First-principles data

According to HSE06 ΔSCF on r2SCAN+rVV10 geometries, a surface Ga atom (bonded to 2 As, and to 2 O of the adsorbate; 0.3 Å below the adsorbate-free surface's top heavy atom) beside intact adsorbed RuO4 on clean GaAs(110) (0.74 nm⁻² coverage) (remark: its lab check passed, but had no case like this; partly dissociated, with a bond stretched by over 18%; a bond of the surface opens) has a binding energy offset of the gallium 2p3/2 photoemission peak from the substrate's own peak of 0.00 eV. According to r2SCAN ΔSCF on r2SCAN+rVV10 geometries, a surface Ga atom (bonded to 2 O, and to 2 F of the adsorbate; 0.2 Å below the adsorbate-free surface's top heavy atom) beside reacted NF3 (split into NO (with O from the slab, with no bond to the surface) and 3 × F (on Ga)) on pristine (010) facet of β-phase Ga₂O₃ (0.73 nm⁻² coverage) (remark: its lab check passed, but had no case like this; the surface is metastable, as it has a lower form; other products may be lower) has a binding energy offset of the gallium 2p3/2 photoemission peak from the substrate's own peak of 1.28 eV, a Ga 2p3/2 BE shift from the substrate line (initial-state part only) of 0.93 eV and a final-state (screening) contribution to the Ga 2p3/2 binding energy shift from the substrate line of 0.35 eV. At the r2SCAN ΔSCF on r2SCAN+rVV10 geometries level, a surface Ga atom (bonded to 4 O, and to F of the adsorbate; 1.1 Å below the adsorbate-free surface's top heavy atom) beside the adsorbed product of the step O-H* + O-MoF5* → (O)2MoF4* + HF (earlier: MoF6 binds at O-H and loses F as HF) on am-InGaZnO₄ with a surface OH concentration of 6.9 per nm² (0.86 nm⁻² coverage) (remark: its lab check passed, but had no case like this; one small patch, and a learned potential made the glass; the surface is metastable, as it has a lower form; the product may have lower forms) shows a binding energy offset of the gallium 2p3/2 photoemission peak from the substrate's own peak of 0.83 eV, a Ga 2p3/2 BE shift from the substrate line (initial-state part only) of 0.31 eV and a final-state (screening) contribution to the Ga 2p3/2 binding energy shift from the substrate line of 0.52 eV. According to r2SCAN ΔSCF on r2SCAN+rVV10 geometries, a Ga atom (in C2H5Ga; bonded to C, and to 3 Ir of the surface) of reacted GaEt3 (split into C2H5Ga (on Ir) and 2 × C2H5 (on Ir)) on uncovered (111) face of iridium (0.98 nm⁻² coverage) (remark: not checked against measurements; other products may be lower) has a ΔBE Ga 2p3/2 + φ (ref. Ga bonded to 3 C in gaseous GaEt3, φ of the adsorbate-free surface) of -1.14 eV, an initial-state part of the Ga 2p3/2 shift (relative to Ga bonded to 3 C in gaseous GaEt3, after adding the adsorbate-free surface's work function) of 1.88 eV and a final-state (screening) part of the Ga 2p3/2 shift (relative to Ga bonded to 3 C in gaseous GaEt3, after adding the adsorbate-free surface's work function) of -3.02 eV. According to r2SCAN ΔSCF on r2SCAN+rVV10 geometries, a surface Ga atom (bonded to 3 N, and to Pt of the adsorbate; level with the adsorbate-free surface's top heavy atom) beside reacted Pt(MeCp)Me3 (split into C8H13Pt (on Ga and N) and CH3 (on Ga)) on bare GaN(10-10) (coverage 1.01 per nm²) (remark: its lab check passed, but had no case like this; other products may be lower) has a binding energy offset of the gallium 2p3/2 photoemission peak from the substrate's own peak of -0.03 eV, a Ga 2p3/2 BE shift from the substrate line (initial-state part only) of 0.07 eV and a final-state (screening) contribution to the Ga 2p3/2 binding energy shift from the substrate line of -0.10 eV. At the r2SCAN ΔSCF on r2SCAN+rVV10 geometries level, a Ga atom (in C2H6Ga; bonded to 2 C, and to 2 N of the surface) of the adsorbed product of the step N-H* + GaMe3 → N-GaMe2* + CH4 on TiN(111) slab capped by a complete layer of NH in place of the next N plane (1.08 nm⁻² coverage) (remark: not checked against measurements; an idealized termination; the product may have lower forms; the hole is probably overscreened in this small cell) shows a work-function-corrected Ga 2p3/2 core-level shift relative to Ga bonded to 3 C in gaseous GaMe3 (adsorbate-free surface Φ added) of -3.60 eV and a final-state (screening) part of the Ga 2p3/2 shift (relative to Ga bonded to 3 C in gaseous GaMe3, after adding the adsorbate-free surface's work function) of -2.23 eV. According to r2SCAN ΔSCF on r2SCAN+rVV10 geometries, a Ga atom (in C2H6Ga; bonded to 2 C, and to 2 O of the surface) of the adsorbed product of the step GaMe3 → GaMe2* + Me* on bare wurtzite ZnO(10-10) (coverage 0.75 per nm²) (remark: not checked against measurements; the product may have lower forms) has a Ga 2p3/2 BE shift vs. Ga with 3 C neighbors in gaseous Me3Ga of -0.85 eV, a ground-state (initial-state) contribution to the Ga 2p3/2 binding-energy shift relative to Ga bonded to 3 C in gaseous GaMe3 of 0.39 eV and a screening contribution to the Ga 2p3/2 binding-energy shift relative to gas-phase TMGa (Ga bonded to 3 C) of -1.24 eV. According to PBEsol ΔSCF on r2SCAN+rVV10 geometries, a Ga atom (bonded to 3 C, and to O of the surface) of intact adsorbed GaMe3 on hydroxylated anatase TiO₂ (001) facet with 4.7 singly coordinated OH groups per nm² (0.78 nm⁻² coverage) (remark: not checked against measurements; the real surface's full reconstruction is left out) has a Ga 2p3/2 BE shift vs. Ga with 3 C neighbors in gaseous Me3Ga of -1.65 eV. At the PBEsol ΔSCF on r2SCAN+rVV10 geometries level, a Ga atom (in C2H5Ga; bonded to C, and to 4 O of the surface) of the adsorbed product of the step O-H* + O-GaEt2* → (O)2GaEt* + C2H6 (earlier: GaEt3 binds at O-H and loses Et as C2H6) on hydroxylated rutile SnO2(110), with 4.7 terminal OH and 4.7 bridging OH per nm² (coverage 0.78 per nm²) (remark: not checked against measurements; the product may have lower forms) shows a Ga 2p3/2 BE shift relative to Ga with 3 C neighbors in free GaEt3 molecules of 0.09 eV. According to PBEsol ΔSCF on r2SCAN+rVV10 geometries, a surface Ga atom (bonded to 3 As, and to Cl of the adsorbate; 0.4 Å below the adsorbate-free surface's top heavy atom) beside reacted SiH2Cl2 (split into ClH2Si (on As) and Cl (on Ga)) on clean In₀.₅Ga₀.₅As(110) (0.69 nm⁻² coverage) (remark: its lab check passed, but had no case like this; the alloy is an ordered stand-in; other products may be lower) has a binding energy offset of the gallium 2p3/2 photoemission peak from the substrate's own peak of 0.11 eV.